{"formula": "one tungsten atom incorporated on the titanium sublattice of Ti5Si3 at 3.8 Å below the Si/Ti-terminated (0001) face", "xc": "rev-vdW-DF2", "remark": "not fully relaxed", "Δz of W from the topmost clean-surface atoms (positive outward) [angstrom]": -3.83, "deviation of the tungsten atom from the regular lattice position [angstrom]": 0.02, "d_min(W–Ti) [angstrom]": 2.56, "d_min(W–Si) [angstrom]": 2.60, "Bader charge on W [e]": -0.21, "maximum host-atom displacement [angstrom]": 0.04}
{"formula": "substitutional W impurity at a lattice site 4.4 Å beneath the (111) surface of Ir", "xc": "rev-vdW-DF2", "Δz of W from the topmost clean-surface atoms (positive outward) [angstrom]": -4.39, "deviation of the tungsten atom from the regular lattice position [angstrom]": 0.01, "d_min(W–Ir) [angstrom]": 2.70, "Bader charge on W [e]": 1.22, "maximum host-atom displacement [angstrom]": 0.04}